Simulation summary

| crystal | space group | case | method | remark | result |
|---|---|---|---|---|---|
| amorphous SiO2 surface with an OH density of 4.1 nm⁻² | - | MoO2Cl2 adsorbed on a full inhibitor layer of benzotriazole (bound by benzotriazole + OH* → C6H4N3* + H2O; 2.1 per nm²), 1.45 nm² surface unit cell | r2SCAN+rVV10 | not checked against measurements; one patch of a glass that a learned potential made; the slab has a lower form | E_ads of the molecule (negative = bound) -1.12 eV |
| boron-doped wurtzite Al0.75Sc0.25N (12.5% of cation sites) | - | fully relaxed, single Al30Sc12B6N48 SQS | hybrid DFT (HSE06) | the same calculation in r2SCAN+rVV10 missed its lab check | kt² 22.0 % |
| boron carbide | Cm, No. 8 | Si_{i} defect | hybrid DFT (HSE06) | a lower state may be missing; the guest may have taken a host atom's site; the host's gap may be too narrow; this method missed its lab check | (+2/0) defect level above the top of the valence band 0.87 eV; (+2/0) defect level below the bottom of the conduction band 2.93 eV; acceptor ionization energy (0/-1) 2.13 eV; (0/-1) defect level below the bottom of the conduction band 1.66 eV; (-1/-2) defect level above the top of the valence band 2.71 eV; (-1/-2) defect level below the bottom of the conduction band 1.09 eV |
| the gas-phase dissociative electron attachment e⁻ + TiCl2(OtBu) → TiCl(OtBu)⁻ + Cl | - | - | B2GP-PLYP-D3(BJ)//ωB97X-D3(BJ) | not checked against measurements; spin-contaminated | Eth (thermochemical, 0 K) 3.99 eV |
| gas-phase reaction ZrH(NMe2)3 → ZrH(NMe2)2 + NMe2 | - | - | a collision-limit estimate on ωB97M(2)//PBE0-D3(BJ) | not checked against measurements | log10 of the upper limit to the high-pressure-limit rate constant (s⁻¹) at 200 °C -23.1; log10 of the upper limit to the high-pressure-limit rate constant (s⁻¹) at 300 °C -15.6; log10 of the upper limit to the high-pressure-limit rate constant (s⁻¹) at 400 °C -10.4 |
| AlHCl2(ads) → AlHCl(ads) + Cl(ads) on Al-terminated RuAl(100) | - | - | RPBE//rev-vdW-DF2 | - | Ea from the adsorbed reactant 0.62 eV; ETS − E(gas-phase reactant) -1.22 eV |
| Cl atom loss from gaseous TaH2Cl3 to form TaH2Cl2 | - | - | ωB97M-V//ωB97X-D3(BJ) | not checked against measurements | bond dissociation energy (BDE) at 0 K 4.07 eV |
| diamond cubic silicon | - | Zn_{Si}–In_{Si}, charge -1, atom: In with 3 Si at 2.52 Å and 1 Zn at 2.85 Å, part of the defect | r2SCAN ΔSCF | such values missed their lab check, which had only other elements; one k-point can split like atoms by about 0.3 eV | In 3d initial-state CLS vs. In_Si (q = -1) 0.70 eV |
| IGZO | P2/m, No. 10 | V_{Zn}–W_{In}, Ga and Zn ordered in rows, charge +2, spin 1/2, on the In site with 6 O at a mean 2.19 Å, about C1 symmetry, nucleus: O with 1 Zn at 1.99 Å and 3 In at 2.16 to 2.18 Å, 2.92 Å from the atom with the most spin | DD-PBE0 on HSE06 geometries | not fully relaxed | ¹⁷O Fermi contact term -2.49 MHz; oxygen-17 anisotropic hyperfine constant b, defined by A∥ = a + 2b -3.26 MHz; nuclear quadrupole coupling constant of ¹⁷O -0.70 MHz; spin density integrated over the atom's Voronoi cell 0.016 electrons |
| 4H-SiC (P63mc) with Al on 1.56% of the Si sites (7.6×10²⁰ cm⁻³) | - | periodic array of neutral dopants, site beside 4 C (hexagonal), at the undoped r2SCAN lattice, site symmetry 3m, no spin-orbit coupling | LAK on r2SCAN geometries | the same calculation in HSE06 missed its lab check; another form is close in energy, and other methods may prefer it | m*h,opt 1.17 m_0; bare free-carrier plasmon energy 0.945 eV |
| amorphous RuO2 film on Ru(0001) bearing 3.8 OH/nm² (model of the native oxide on Ru) | - | MoCl5 adsorbed on a full inhibitor layer of (dimethylamino)trimethylsilane (bound by SiMe3(NMe2) + H* → SiC3H9* + C2H7N; 2.5 per nm²), less one molecule per cell,, supercell area 1.57 nm², p_gas = 10 Pa | transition-state theory on rev-vdW-DF2//r2SCAN+rVV10 | not checked against measurements; its electronic state is in doubt; one patch of a glass that a learned potential made; with estimated vibrations | log₁₀ of the equilibrium fractional surface coverage of the undissociated molecule at 400 °C, reactions excluded -3.8 |
| gas-phase ion-pair formation e⁻ + Cu(OMe) → Cu⁻ + OCH3⁺ (rearranged) + e⁻ | - | - | r2SCAN-D4//ωB97X-D3(BJ) | not checked against measurements | Eth (thermochemical, 0 K) 8.65 eV |
| W2C | P-31m | dissolved Si, rich limits set by the pure elements or spontaneous vacancies, ignoring other compounds | optB86b-vdW on r2SCAN geometries | not checked against measurements | equilibrium Ea for interstitial diffusion from the ground-state site, W-rich 3.25 eV; equilibrium Ea for interstitial diffusion from the ground-state site, C-rich 3.33 eV |
| Co(0001) (clean surface) | - | ordered monolayer of the alkyne C14H26 (R-C≡CH → RCC* + ½ H2, R = dodecyl), areal density 4.76 nm⁻², 1-molecule supercell | r2SCAN+rVV10 on rev-vdW-DF2 geometries | not checked against measurements | SAM formation energy per molecule vs the unfunctionalized surface and gas-phase precursor (negative if exothermic) -2.90 eV; work function of the unfunctionalized surface 5.09 eV |
| ZrO2:Te (Pca2₁, Te on 12.5% of cation sites) | - | fully relaxed, single Zr28Te4O64 SQS | r2SCAN+rVV10 | - | Q_Bader(Te), mean 2.47 e; Q_Bader(Zr), mean 2.69 e; Q_Bader(O), mean -1.33 e |
| gas-phase dissociative electron attachment e⁻ + GeHMe2 → GeHMe⁻ + CH3 | - | - | r2SCAN-D4//ωB97X-D3(BJ) | not checked against measurements | Eth (thermochemical, 0 K) 1.18 eV |